| formula | system | theory | remark | result |
|---|---|---|---|---|
| Ta impurity in the coherent twin boundary (Σ3 [11̄0](111) symmetric tilt) of FCC Ir | areal solute density 1.3 atoms/nm² | r²SCAN | this method missed its lab check | minimum segregation energy over all sites, relative to the most stable bulk Ir site (negative if bound) -0.11 eV |
| Zr diffusion along the coincidence interface of Ir(111) with Ti-terminated TiN(111) | matched at 16:13 surface cells, rotated by 13.9°, TiN strained by 0.8% and 0.8% | RPBE | the same calculation in r2SCAN missed its lab check; an idealized interface; metastable, as the host can rebuild around the defect | solute segregation energy from the preferred site in bulk iridium (negative for binding) 0.00 eV |